Computed values

| Crystal | Case | Functional | Remark | Bulk energy of the parent phase with respect to monoclinic P21/c bulk [meV per cation] |
|---|---|---|---|---|
| vacuum-separated ZrO2 (101) slab containing 7 cation planes and constructed from the non-centrosymmetric orthorhombic structure (space group Pca2_1) | polar c axis, bare surfaces | one-shot HSE06 on r2SCAN+rVV10 orbitals and geometries | not checked against measurements | 62.4 |
| vacuum-separated HfO2 (111) slab containing 5 cation planes and constructed from the non-centrosymmetric orthorhombic structure (space group Pca2_1) | P ∥ c, 4 HF(ads) per face, 45 Å² cell | LDA on r2SCAN+rVV10 geometries | not checked against measurements | 48.6 |
| freestanding (110)-oriented tetragonal Hf0.5Zr0.5O2 (P42/nmc) thin film with a thickness of 2 cation layers | indices based on a 3.6 × 3.6 × 5.2 Å unit cell, Hf and Zr ordered on alternate planes, no adsorbates, symmetry fixed | HSE06 on r2SCAN+rVV10 geometries | not checked against measurements | 124.8 |